Computed values

ordered HfSi0.5Ge0.5O4 in #119 by DFT-r2SCAN => bulk modulus 234 GPa
Rb2CuAuO4 in #38 by DFT-PBEsol => bulk modulus 33 GPa
Pd3Ga2B in #25 by PET-OMat-S (machine-learned potential) => bulk modulus 140 GPa
ordered TaZr0.5Ti0.5N2 in #65 by PET-MAD-S 1.6 (machine-learned potential) => bulk modulus 253 GPa
Sr3STe2 in #164 by DFT (LDA) => bulk modulus 44 GPa
Zr2AuC in #166 by MACE-MPA-0 (machine-learned potential) => bulk modulus 149 GPa
PtPbAsO6 in P312 by BLYP => bulk modulus 81 GPa
ordered Ga0.6Al0.4P0.8Sb0.2 in #160 by PET-OMAD-S (machine-learned potential) => bulk modulus 72 GPa
K2CuI in #63 by DFT-PBEsol => bulk modulus 10 GPa
CdIn2GeN4 in #121 by PET-OMat-S (machine-learned potential) => bulk modulus 128 GPa
ZnInGaHfN4 in Pm by PET-OMAD-S (machine-learned potential) => bulk modulus 146 GPa
BaPd2Si in #166 by DFT-PBEsol => bulk modulus 72 GPa